Simulation summary

## NiAlGe (space group F-43m), at 12 GPa
DFT-LDA results
DOS within ~0.2 eV of EF: 0.309 states/eV per atom
mean Fermi velocity ⟨vF⟩: 9.443 10⁵ m/s

## Co₃FeS₄ (space group I4̄2m)
PBEsol+SOC results
magnetic moment per atom: 0.00 Bohr magnetons per atom